crystal & space group & method & mean atomic volume [Å^3/atom] \\
\hline
RbCsMgBr$_{4}$ & I4mm, No. 107 & vdW-DF2 & 37.5 \\